Simulation summary

hydrogenated amorphous Si network (H12Si108) in which 10% of the atoms are H, reaction Si-H + NH3 → Si-NH2 + H2 of one molecule with one Si-H bond, at one 1.5 Å bond picked as typical, with the attacked Si bonded to H at 1.50, Si at 2.30, Si at 2.32 and Si at 2.32 Å, and the leaving H to 1 Si | rev-vdW-DF2 on r2SCAN+rVV10 geometries (remark: the same calculation in r2SCAN+rVV10 missed its lab check on reaction energies; a learned potential made the glass; some cells of the glass have a lower form) | ΔE_r (free gas + empty glass → reacted glass + free gaseous byproduct, < 0 if favorable) -0.30 eV
amorphous SiO2 with 4.1 OH per nm², reaction O-H* + O-La(C5H5)2* → (O)2La(C5H5)* + CpH (later ligand exchange; following O-H* + LaCp3 → O-La(C5H5)2* + CpH; the grafted La is bonded to one O and two OH of the surface), 1.45 nm² cell | RPBE//r2SCAN+rVV10 (remark: not checked against measurements; one patch of a glass that a learned potential made) | energy of the separated products relative to the initial state -0.23 eV | ΔE to the adsorbed products (before desorption) -0.21 eV | energy required to desorb the gaseous product -0.02 eV
ZnO(10-10) (wurtzite, P6_3mc, clean surface), etch step *Zn + *OH + HBr(g) → *Zn-Br + H2O(g) (HBr turning OH into H2O; once the site has reacted with 1 HBr), 1.34 nm² cell | HSE06-D3(BJ)//r2SCAN+rVV10 (remark: not checked against measurements) | relative energy of the separated products (separated reactants = 0) -0.56 eV
CHCCHC* dissociation to CCHCC* + H* at the (100) surface of iridium | optB88-vdW//rev-vdW-DF2 (remark: not checked against measurements) | ΔE of reaction with adsorbates at infinite separation 0.39 eV
reaction Ti(CH3CH(CH3)O)2N* → Ti(CH3CH(CH3)O)N* + CH3CH(CH3)O* on N/Ti-terminated TiN(100) | optB88-vdW//rev-vdW-DF2 (remark: this method puts whole depositions too far uphill) | ΔE of reaction with adsorbates at infinite separation 1.44 eV
reaction HI* → H* + I* on Rh(111) precovered with 2.5 Me-amd per nm², 1.57 nm² cell, Me-amd: N,N'-dimethylacetamidinate | rev-vdW-DF2 (remark: not checked against measurements) | ΔE of reaction with adsorbates at infinite separation -2.05 eV
cyclo[CH(SiI)CHCHCHCH]* → cyclo[CH(Si)CHCHCHCH]* + I* on Si/Ti-terminated Ti5Si3(0001) | r2SCAN+rVV10//rev-vdW-DF2 (remark: not checked against measurements; run without spin, with rev-vdW-DF2's change with spin added; the program warned about an electronic state) | ΔE of reaction with adsorbates at infinite separation -1.18 eV
F-terminated α-Al2O3(0001) (15.3 F/nm²), ligand transfer F* + TiCl4 → Cl* + TiFCl3, which hands Cl to a top Al atom (originally bonded to 3 O and 3 F; already with 1 Cl in place of as many F), 1.37 nm² cell | r2SCAN+rVV10 (remark: not checked against measurements; a surface atom is also pulled from its site) | reaction energy from the separated reactants to the adsorbed products, before desorption 1.62 eV
clean Si(001)-2×1, strained by +3.0% in its plane, reaction Bi (second layer) + Si (top layer) → Bi (top layer) + Si (second layer) (direct exchange between the top two layers; the two bonded atoms swap places directly, with no adatom or vacancy to help), 2.51 nm² cell | rev-vdW-DF2//r2SCAN+rVV10 (remark: not checked against measurements; a bare dimer is flat rather than buckled in some state; its electronic state is in doubt; on this stretched face a flat dimer may be lower) | energy of reaction -1.10 eV
elementary step WCl6* + H* → WCl5* + HCl* on W(110) | RPBE//rev-vdW-DF2 (remark: this method puts whole depositions too far uphill) | ΔE of reaction with adsorbates at infinite separation -1.04 eV
dimerized Si0.5Ge0.5(100)-(2×1) with all dimer atoms singly capped by chlorine, etch step (*Ge)(*Si)GeCl2 + H(g) → (*Si)GeHCl2 + *Ge• (H• breaking the Ge-Ge back bond; once the site has reacted with 1 Cl2), at a site with one Ge that starts bonded to Cl at 2.18, Cl at 2.27, Si at 2.44 and Ge at 2.52 Å, whose 2.52 Å bond breaks, 1.22 nm² cell | RPBE//r2SCAN+rVV10 (remark: not checked against measurements; includes the strain of a crowded layer; one random arrangement of the alloy; other bonds change too) | E(product) − E(separated reactants) -1.41 eV
the reaction HI* + O* → OH* + I* on Si-terminated HfSi(210) (axes b < c < a) | RPBE//rev-vdW-DF2 (remark: not checked against measurements) | ΔE of reaction with adsorbates at infinite separation -0.85 eV
the reaction NH2* → NH* + H* on Al-terminated NiAl(100) | r2SCAN+rVV10//rev-vdW-DF2 (remark: not checked against measurements) | ΔE of reaction with adsorbates at infinite separation 0.45 eV
a-BN with sp² hybridization, reaction B-N + HCl → B-Cl + H-N of one molecule with one B-N bond, lowest found in a search over such bonds | rev-vdW-DF2 on r2SCAN+rVV10 geometries (remark: the same calculation in r2SCAN+rVV10 missed its lab check on reaction energies; the glass is a bond-switching model) | overall reaction energy from the free gas molecule and guest-free glass to the product (negative if downhill) -2.36 eV
reaction Al(Me-amd)I* → Al(Me-amd)* + I* on Al/Cu-terminated η2-CuAl(001) (axes b < c < a), Me-amd: N,N'-dimethylacetamidinate | RPBE//rev-vdW-DF2 (remark: this method puts whole depositions too far uphill) | ΔE of reaction with adsorbates at infinite separation 0.77 eV
otherwise clean Si(001)-2×1 with rebonded SB steps, reaction SiCl3* → SiCl2* + Cl* (decomposition of an adsorbed fragment; the group's Cl moves to a surface Si atom that is two bonds from its site, and its Si atom bonds to a surface Si atom that is bonded to its site) at two neighbouring rebonded atoms at a step's foot (Si-SiCl3 and Si-Cl), 4.73 nm² cell | RPBE//r2SCAN+rVV10 (remark: not checked against measurements; a bare dimer is flat rather than buckled in some state; its electronic state is in doubt; the steps were kept buckled, though a level form with spins is lower in some methods) | energy of reaction -0.39 eV | reaction energy for forming the product at the most favorable site found -0.62 eV